First-principles data

BaAlGaSe4 (space group Ama2, orthorhombic), -3% strain applied along the [001] axis by DD-RSH-CAM -> calculated direct gap E_g,dir 4.106 eV
MoSi2-type Ti2Pd (space group I4/mmm, tetragonal), (100) plane strained biaxially by -1.5% by DFT-HSE06 -> minimum optical phonon frequency ω_min at the Γ point (imaginary modes negative) 155.8 cm-1
NbRuCuAl (space group F-43m, cubic) by PET-OMAD-S (machine-learned potential) -> incompressibility 180 GPa
TaZr2Mo5 (space group I4/mmm, tetragonal) by DFT-r2SCAN -> mean atomic volume 17 Å^3/atom
BaRhGeSi2 (space group I4mm, tetragonal) by DFT-HSE06 -> calculated bandgap 0.0 eV
MgCd7SSe7 (space group P3m1, trigonal), (0001) plane strained biaxially by -1.5% by PET-OMAD-S+D3(BJ) (machine-learned potential) -> mean atomic volume 26 Å^3/atom
K2CaIBr3 (space group Cm, monoclinic) by GW (G0W0 from r²SCAN) -> calculated bandgap 6.1 eV
GaAsSiSe (space group P3m1, trigonal) by SevenNet-l3i5+D3(BJ) (machine-learned potential) -> c44 12.92 GPa, polycrystalline Poisson's ratio ν (Hill average) 0.287
BaCa2Bi2 (space group P-3m1, trigonal) by DFT-HSE06 -> harmonic mean of the directional hole effective masses 0.335 m₀
LaSc2H3At6 (space group Cm, monoclinic), in the LaSc2F3At6 lattice by r²SCAN+D3(BJ) -> mean nearest-neighbour (NN) spacing 2.656 angstrom, ⟨d⟩ from the H site to its 3 NNs 2.356 angstrom
Al2SeSI2 (space group P-1) by HSE06+D3 -> calculated bandgap 2.8 eV
TiRuCu (space group I4mm, tetragonal) by PET-MAD-S 1.6 (machine-learned potential) -> mean atomic volume 14 Å^3/atom
CaIr2Al3 (space group P4/mmm, tetragonal) by rev-vdW-DF2 -> mean atomic volume 17 Å^3/atom
InGa2BSb4 (space group Pm, monoclinic), (001) plane strained biaxially by +2% by AM05 (remark: doubtful: the average over energy may be far from the value at the Fermi level itself, and can even change the other way) -> electronic density of states near the Fermi level (within about 0.2 eV) 0.067 states/eV per atom
Y2Ni2Te (space group P-6m2, hexagonal), (0001) plane strained biaxially by +2% by DFT-r2SCAN -> electronic density of states near the Fermi level (within about 0.2 eV) 1.073 states/eV per atom, E_strained − E_unstrained 6.224 meV atom⁻¹, mean in-plane stress (negative in compression) 2.347 GPa
Cu2CdGeSSe3 (space group Cm), at 2 GPa by DFT-r2SCAN -> calculated direct gap E_g,dir 0.393 eV
InSiP (space group R3m, rhombohedral) by DFT-r2SCAN (remark: doubtful) -> electron effective mass 0.19 m₀
Na2CaZnF6 (space group Fm-3m, cubic) by DFT-PBEsol -> mean atomic volume 15 Å^3/atom
WGeSi (space group P4/mmm) by vdW-DF2 -> minimum optical phonon frequency ω_min at the Γ point (imaginary modes negative) 104.0 cm-1
BaRhAl2 (space group R-3m, rhombohedral) by DFT (LDA) -> electronic density of states near the Fermi level (within about 0.2 eV) 0.764 states/eV per atom, average v_F 4.886 10⁵ m/s
Zn5S3Te2 (space group Imm2) by DFT-PBEsol -> formation energy -0.6 eV atom⁻¹
Sc4P3Se (space group Pm-3m, cubic) by DFT-PBEsol (remark: without LO-TO splitting) -> highest Γ-point phonon frequency 321 cm-1
Rb2AuCl (space group R-3m) by DFT-r2SCAN (remark: without LO-TO splitting) -> highest Γ-point phonon frequency 121 cm-1
W5Au (space group Cmmm) by DFT-PBEsol -> electronic density of states near the Fermi level (within about 0.2 eV) 0.566 states/eV per atom
Ir3PtSn8 (space group Pm-3m, cubic) by WC (remark: doubtful) -> electronic density of states near the Fermi level (within about 0.4 eV) 0.361 states/eV per atom
Bi2STeF2 (space group P3m1, trigonal) by rVV10 -> harmonic mean of the directional hole effective masses 0.655 m₀, G_Hill 12.31 GPa, modulus of elasticity (Hill average) 33.78 GPa, c11 82.82 GPa, c12 35.34 GPa
Sr5EuMg2Ag4 (space group I4/mmm, tetragonal) by DFT-r2SCAN -> minimum optical phonon frequency ω_min at the Γ point (imaginary modes negative) 41.32 cm-1
LuB6 (space group Pm-3m, cubic) by DFT-r2SCAN -> mean atomic volume 10 Å^3/atom
ZrSe2 (space group P63mc), on the lattice of TiSe2 by DFT-HSE06 -> calculated bandgap 0.0 eV [measured: unstrained ZrSe2 (P-3m1): band gap = 1.2 eV]
GeSi5C2 (space group Amm2, orthorhombic), at a pressure of 4.5 GPa by vdW-DF3-opt2 -> electronic density of states near the Fermi level (within about 0.2 eV) 0.123 states/eV per atom
AgInAt4 (space group I-4), +1.6% biaxial strain in the (001) plane by DFT-r2SCAN -> calculated bandgap 1.7 eV
Cd3Mg2STe4 (space group R3m, rhombohedral) by PET-OMAD-S (machine-learned potential) -> incompressibility 40 GPa